Simulation summary

SnPb3Se2Te2 in Cm, (010) slab, thickness t = 4.4 Å by HSE06 hybrid DFT => ionisation energy 5.0 eV
MoCu2Br6 in R-3, sheet, 2-layer by r²SCAN+rVV10 => near-Fermi-level density of states (DOS, window half-width ≈ 0.2 eV) 0.623 states/eV per atom, spin polarization near the Fermi level 98.50 %, largest local magnetic moment (spin contribution) 2.010 μB
Sn2SiSe4 in Cm by HSE06 hybrid DFT => average electron effective mass 0.50 m₀
Mo15Ta in Pm-3m, neutral vacant Mo site (Va_Mo) (site 3 of 4), supercell size: 32 atoms by r2SCAN meta-GGA => near-Fermi-level density of states (DOS, window half-width ≈ 0.4 eV) 0.576 states/eV per atom
BeCdGe2As4 in I-4 by DFT-LDA (remark: doubtful: the gap is so narrow that the bands may be inverted) => orientationally averaged effective hole mass (harmonic average) 0.053 m₀
AuLa2P2O in C2/m, (110) slab, thickness t = 4.0 Å by HSE06 hybrid DFT => calculated band gap 2.0 eV
FeTi4 in I4/m by OFR2 => near-Fermi-level density of states (DOS, window half-width ≈ 0.2 eV) 1.295 states/eV per atom
Ge5Si7 in P2, neutral vacant Ge site (Va_Ge) (site 3 of 3), supercell size: 48 atoms by HSE06 hybrid DFT => calculated gap between the highest occupied and lowest unoccupied levels 0.000 eV
Rh4Cr in I4/m by DFT (PBEsol) => calculated band gap 0.0 eV
Al4Co6Rh3Ag3 in Cm by DFT (PBEsol) => near-Fermi-level density of states (DOS, window half-width ≈ 0.4 eV) 0.850 states/eV per atom, spin polarization near the Fermi level -58.85 %, largest local magnetic moment (spin contribution) 1.819 μB
TaNa2CsS4 in I-42m, Pb-for-Na substitution (Pb_Na), sublattice concentration 1/8 by DFT-LDA => M_tot per cell 1 μB, largest local magnetic moment (spin contribution) 0.155 μB
1T-SnSe2, Lu-for-Sn substitution (Lu_Sn), sublattice concentration 1/9 by MACE-MPA-0+D3(BJ) (machine-learned potential) => substitution energy -2.7 eV
Pb7S5Se2 in P-1, (100) slab, thickness t = 8.2 Å by WC => CBM depth below vacuum 3.6 eV
InNbHfC in P-3m1, (11-20) slab, thickness t = 8.1 Å by HSE06 hybrid DFT (remark: doubtful: it includes the strain energy of another functional's geometry) => surface energy per unit area 2.4 J/m²
Zn2SiF8 in C2/m by r2SCAN meta-GGA => average electron effective mass 0.52 m₀
IrCuAl2 in Fm-3m, neutral Ir-on-Cu antisite, 32-atom cell, from the pure elements by vdW-DF-cx (remark: doubtful: it includes the strain energy of another functional's geometry) => formation enthalpy -1.6 eV
ZnCu2O3 in Pmmn, (100) slab, thickness t = 3.9 Å by r2SCAN meta-GGA => average nearest-neighbor distance 1.861 angstrom, distance between the top and bottom atomic planes of the slab 2.173 angstrom, shortest interatomic distance d_min 1.825 angstrom
PdNiGe in P-62m by r2SCAN meta-GGA => lattice parameter a 6.234 angstrom, cell length c 3.574 angstrom, volumetric mass density 9.843 g/cm^3, average nearest-neighbor distance 2.419 angstrom, shortest interatomic distance d_min 2.369 angstrom [measured: PdNiGe (PbFCl type, P4/nmm): density 9.74 g/cm³ (X-ray density, X-ray diffraction)]
In3La5 in I4/mcm, (100) slab, thickness t = 12.7 Å by r2SCAN meta-GGA => average nearest-neighbor distance 3.239 angstrom, distance between the top and bottom atomic planes of the slab 11.45 angstrom, shortest interatomic distance d_min 3.103 angstrom
Re4Hf9O3 in P63/mmc, neutral Re interstitial (Re_i), supercell size: 32 atoms by r2SCAN meta-GGA => near-Fermi-level density of states (DOS, window half-width ≈ 0.4 eV) 0.572 states/eV per atom
Ag2CaGeSi in I4mm, neutral Si-on-Ge antisite defect (Si_Ge), supercell size: 25 atoms by DFT (PBEsol) => near-Fermi-level density of states (DOS, window half-width ≈ 0.4 eV) 0.309 states/eV per atom
Hf6CN2 in P-31m, neutral vacant N site (Va_N), vs. pure elements, 27 atoms/cell by optB88-vdW (remark: doubtful: it includes the strain energy of another functional's geometry) => formation enthalpy 4.5 eV
ordered Ga0.375Al0.625As in Pm, neutral vacant As site (Va_As) (site 3 of 8), vs. pure elements, 32 atoms/cell by PET-OMat-S (machine-learned potential) => formation enthalpy 3.5 eV
ZnCd2PbSe4 in Cm, (010) slab, thickness t = 10.6 Å by DFT-LDA => ionisation energy 5.2 eV